{"compound": "Cu2Au3", "space_group": "C2/m, #12", "method": "r2SCAN", "nearest neighbours (Cu–Au) [Å]": 2.67}
{"compound": "Ba4Pu3MoO12", "space_group": "Im-3m, #229", "method": "r2SCAN", "nearest neighbours (Mo–O) [Å]": 2.05, "nearest neighbours (Pu–O) [Å]": 2.16, "nearest neighbours (Ba–O) [Å]": 3.05}
{"compound": "C14H16N10O8S2", "space_group": "P-1, #2", "method": "r2SCAN+rVV10", "nearest neighbours (H–N) [Å]": 1.05, "nearest neighbours (C–H) [Å]": 1.08, "nearest neighbours (O–N) [Å]": 1.23, "nearest neighbours (C–N) [Å]": 1.30, "nearest neighbours (C–O) [Å]": 1.35, "nearest neighbours (C–C) [Å]": 1.39}
{"compound": "Pd8Pt2Sn", "space_group": "C2/m, #12", "method": "r2SCAN", "nearest neighbours (Pd–Pd) [Å]": 2.76, "nearest neighbours (Pd–Pt) [Å]": 2.76, "nearest neighbours (Pt–Pt) [Å]": 2.76, "nearest neighbours (Pd–Sn) [Å]": 2.77}
{"compound": "Ta2FeRh9", "space_group": "P4/mmm", "method": "r2SCAN", "nearest neighbours (Fe–Rh) [Å]": 2.69, "nearest neighbours (Rh–Rh) [Å]": 2.69, "nearest neighbours (Ta–Rh) [Å]": 2.70}
{"compound": "RuRhIn2", "space_group": "P4/mmm", "method": "r2SCAN", "nearest neighbours (Rh–In) [Å]": 2.77, "nearest neighbours (Ru–In) [Å]": 2.77}
{"compound": "BaLaPuO6", "space_group": "P-31c, #163", "method": "r2SCAN", "nearest neighbours (Pu–O) [Å]": 2.00, "nearest neighbours (La–O) [Å]": 2.42, "nearest neighbours (Ba–O) [Å]": 2.73}
{"compound": "RbFe2AuBr8", "space_group": "P-1, #2", "method": "r2SCAN+U+rVV10", "nearest neighbours (Fe–Br) [Å]": 2.32, "nearest neighbours (Au–Br) [Å]": 2.44, "nearest neighbours (Rb–Br) [Å]": 3.64}
{"compound": "Zr2Au", "space_group": "I4/mmm, #139", "method": "r2SCAN", "nearest neighbours (Zr–Au) [Å]": 2.99}
{"compound": "ZrTiMoCu", "space_group": "F-43m, #216", "method": "r2SCAN", "nearest neighbours (Ti–Mo) [Å]": 2.77, "nearest neighbours (Zr–Cu) [Å]": 2.77}
{"compound": "CrMn2GeN", "space_group": "P-4m2, #115", "method": "r2SCAN", "nearest neighbours (Mn–N) [Å]": 1.99, "nearest neighbours (Cr–N) [Å]": 2.02, "nearest neighbours (Mn–Ge) [Å]": 2.74}
{"compound": "Cs5HI4", "space_group": "I4", "method": "r2SCAN+rVV10", "nearest neighbours (Cs–H) [Å]": 3.16, "nearest neighbours (Cs–I) [Å]": 3.73}
{"compound": "Sc2OCl3", "space_group": "C2/m, #12", "method": "r2SCAN+rVV10", "nearest neighbours (Sc–O) [Å]": 2.05, "nearest neighbours (Sc–Cl) [Å]": 2.59}
{"compound": "SrGa", "space_group": "P-1, #2", "method": "r2SCAN", "nearest neighbours (Ga–Ga) [Å]": 2.60, "nearest neighbours (Sr–Ga) [Å]": 3.23}
{"compound": "BaSrAu2Bi2", "space_group": "P-3m1, #164", "method": "r2SCAN+rVV10", "nearest neighbours (Au–Bi) [Å]": 2.82, "nearest neighbours (Sr–Au) [Å]": 3.46, "nearest neighbours (Ba–Bi) [Å]": 3.62}
{"compound": "Rb3Li2AgF9", "space_group": "P-3m1", "method": "r2SCAN", "nearest neighbours (Li–F) [Å]": 1.84, "nearest neighbours (Ag–F) [Å]": 1.99, "nearest neighbours (Rb–F) [Å]": 2.89}